{"compound": "Ni4GeSi3", "space_group": "R3, rhombohedral", "method": "LDA", "density of states within about 0.2 eV of the Fermi level [states/eV per atom]": 0.351}
{"compound": "KSrNbSbO6", "space_group": "F-43m, cubic", "method": "r²SCAN", "density of states within about 0.2 eV of the Fermi level [states/eV per atom]": 0.148}